Co₂Ag₅Al (P4mm, #99)
functional: r²SCAN
magnetic moment: 0.36 μB per atom